DFT results

Compound; Symmetry; Theory; ΔEf [eV per atom]
SbAlO₃; R3m; MACE-MPA-0 (machine-learned potential); -2.18